Task: estimate the r²SCAN result for W4TiC5 in P-6m2, no. 187.
Answer: shear modulus 272 GPa and E 658 GPa

Q: What does r²SCAN+U give for Ca2FeNbO6 in P21/c?
A: The shear modulus is 93 GPa and the E is 237 GPa.

Q: What does r²SCAN give for IrNa4O5 in I4, no. 79?
A: The shear modulus is 34 GPa and the E is 83 GPa.

Q: What does r²SCAN+rVV10 give for AlCd3Ag2 in P63/mmc, no. 194?
A: The shear modulus is 29 GPa and the E is 77 GPa.